Computed values

crystal & symmetry & case & functional & calculated widest gap near the Fermi level [eV] & calculated gap between filled and empty levels [eV] \\
\hline
BiSb3Se3Te3 & Cm & neutral Bi-on-Se antisite (next to 3 Bi and 3 Sb), 30-atom cell & BLYP+D3 & 0.303 & 0.000 \\